First-principles data

Li<sub>3</sub>(NH)(NH<sub>2</sub>) [Pm]; r2SCAN; mean atomic volume 8.1 Å³ per atom
Ru<sub>3</sub>RhAl<sub>4</sub> [I4/mmm]; r2SCAN; real part of the dielectric function at 633 nm -0.25; absorptive part ε<sub>2</sub> of the complex permittivity for 633 nm light 5.5
Rb<sub>2</sub>LiGaCl<sub>6</sub> [P-3m1]; r2SCAN+rVV10; shortest Ga–Cl bond length 2.37 Å; shortest Li–Cl bond length 2.49 Å; shortest Rb–Cl bond length 3.46 Å
La<sub>2</sub>Sc<sub>2</sub>Ge<sub>2</sub>H [I4/mmm]; r2SCAN; bare Drude plasma energy 2.19 eV; smallest principal Drude plasma energy ħω_p 1.50 eV; lowest bulk plasmon energy 13.95 eV; total solar absorptance of an opaque surface 55 %; luminous transmittance T<sub>lum</sub> for a 10 nm thin film 30 %; spectral width of the hyperbolic regime 0.00 eV
ordered Rb<sub>1.5</sub>K<sub>0.5</sub>Po [P-4m2]; r2SCAN shifted to the HSE06 gap + spin-orbit coupling; refractive index in the long-wavelength limit 2.01; high-frequency dielectric constant 4.05; optical constant n at 589 nm 2.31; birefringence Δn at long wavelengths 0.000; Δn at 589 nm 0.001; lowest photon energy with direct absorption coefficient α<sub>dir</sub> ≥ 1 μm⁻¹ 1.84 eV
Ca<sub>2</sub>AlO<sub>4</sub> [I4/mmm]; HSE06; computed energy gap for one spin direction 6.48 eV
Sc<sub>12</sub>MgCo<sub>5</sub> [Immm]; r2SCAN; Co–Co nearest-neighbor distance 2.17 Å; shortest Sc–Co bond length 2.51 Å; shortest Sc–Mg bond length 3.15 Å
Pd<sub>8</sub>Pt<sub>2</sub>Ga [C2/m]; r2SCAN; mean atomic volume 14.8 Å³ per atom